1. tetragonal Zn₂SnO₄ (dizinc stannate) (space group P4₁22), Fe dopant on a Sn site: DD-RSH-CAM (remark: this charge state isn't settled) nearest-neighbor Fe-O distance (charge state -1) 1.96 Å, Δr(Fe) from the lattice site, q = -1 0.04 Å
2. rhombohedral lanthanum aluminum oxide, Fe dopant on an Al site: DD-RSH-CAM nearest-neighbor Fe-O distance (charge state +3) 1.86 Å, Δr(Fe) from the lattice site, q = +3 0.06 Å, nearest-neighbor Fe-O distance (charge state 0) 1.97 Å, Δr(Fe) from the lattice site, q = 0 0.00 Å, nearest-neighbor Fe-O distance (charge state -1) 2.03 Å, Δr(Fe) from the lattice site, q = -1 0.00 Å